PBE+D3 predicts that Zn$_{2}$Cd$_{2}$S$_{3}$Se (P3m1, no. 156) (+3.6% uniaxial strain along [1-100]) has an electron effective mass of 0.13 electron masses.
SevenNet-l3i5 (machine-learned potential) gives FeLaSe$_{3}$ (Pm$\bar{3}$m, no. 221) a bulk modulus of 70 GPa.
HSE06@PBE predicts that ordered InSe$_{0.75}$S$_{0.25}$ (P3m1, no. 156) (-0.5% uniaxial strain along [1-100]) has a calculated smallest direct gap of 1.059 eV.
PET-MAD-S 1.6+D3(BJ) (machine-learned potential) predicts that tetragonal HfSrO$_{3}$ (-2.4% biaxial strain in the (001) plane) has a volume of 13 Å³ per atom.
PBE predicts that GaSrGeH (P3m1, no. 156) (-2% biaxial strain in the (10-10) plane) has an energy relative to the unstrained cell of 5.747 meV/atom and a mean in-plane stress, positive in tension of -2.118 GPa.
PBE+D3(BJ) predicts that In3GaTe2Se2 (P3m1) (-3.6% biaxial strain in the (0001) plane) has a volume of 29 Å³ per atom.
PBE gives Hg2SeTe (R3m) (remark: doubtful) an elastic constant C44 of 10.80 GPa, a Poisson's ratio (Hill average) of 0.354, a longitudinal speed of sound in a polycrystal of 2.686 km/s, a transverse speed of sound in a polycrystal of 1.277 km/s and an elastic Debye temperature of 131.8 K.
PBE gives C7Si (P3m1) a density of 3.387 g/cm³, a mean distance to the nearest neighbour of 1.583 Å, a lattice constant a of 2.668 Å, a lattice constant c of 8.919 Å and a mean distance from the C site to its 4 nearest neighbours of 1.631 Å.